* VCp2 adsorbed on hydroxylated α-Al2O3(0001), with 15.3 bridging OH per nm², coverage 0.73 per nm², intact: r²SCAN+rVV10 smallest interatomic distance between non-bonded adsorbate V and surface H atoms 3.08 Å